Simulation summary

HSE06@PBE run on MoSe2, nanosheet, +1.5% in-plane biaxial strain finished: calculated smallest direct gap = 1.717 eV
LDA run on Mo3CrS4Se4 (P3m1) (remark: doubtful: it includes the strain energy of another functional's geometry) finished: energy of formation = -0.79 eV/atom
PBE run on NbSiC2 (P3m1) finished: volume = 12.3 Å³/atom
revTPSS run on SnTiCaSrO6 (P4mm) (remark: doubtful) finished: hole mass (harmonic mean over directions) = 1.216 m_e